Calculated properties

[r²SCAN+rVV10] C₈H₈Cl₂CoN₄ (I4₁22) (remark: without LO-TO splitting): top zone-centre optical mode = 3226 cm⁻¹
[r2SCAN] NiAs-type chromium antimonide (remark: without LO-TO splitting): top zone-centre optical mode = 243 cm⁻¹
[r²SCAN+U] K3V3O8 (P-3m1) (remark: without LO-TO splitting): top zone-centre optical mode = 967 cm⁻¹
[r2SCAN] ZnMg₂SeS₂ (Cmc2₁) (remark: without LO-TO splitting): top zone-centre optical mode = 344 cm⁻¹